Calculated properties

compound  space group  case  functional  remark  result
Ga1 Na3 S3  P2$_1$/c  (10-2)-oriented surface, top layer Na, then Na  r²SCAN  -  surface energy γ 0.32 J/m^2
F6 Pd1 Rb2  Fm-3m  point defect S$_{\mathrm{F}}$  HSE  -  (+/0) CTL above the VBM 2.12 eV; donor ionization energy (+/0) 2.49 eV; acceptor ionization energy (0/-) 4.52 eV; (0/-) CTL below the CBM 0.09 eV
Ba2 O6 Sr1 W1  C2/m  point defect Ba$_{\mathrm{Sr}}$  r2SCAN with HSE06 band edges  further charges may be stable  (+/0) CTL above the VBM 1.16 eV; donor ionization energy (+/0) 3.14 eV
chalcopyrite-type CuPN$_2$  -  point defect S$_{\mathrm{N}}$  r2SCAN with HSE06 band edges  -  zero-phonon transition energy for hole capture by the q = -1 defect 2.28 eV; lattice relaxation energy for hole capture by the -1 charge state 0.51 eV; average phonon energy for hole capture in charge state -1 59 meV; classical barrier for nonradiative hole capture in charge state -1 1.54 eV; peak photon energy emitted if hole capture by the -1 charge state is radiative 1.77 eV; full width at half maximum of the emission band at room temperature for hole capture at charge -1 0.45 eV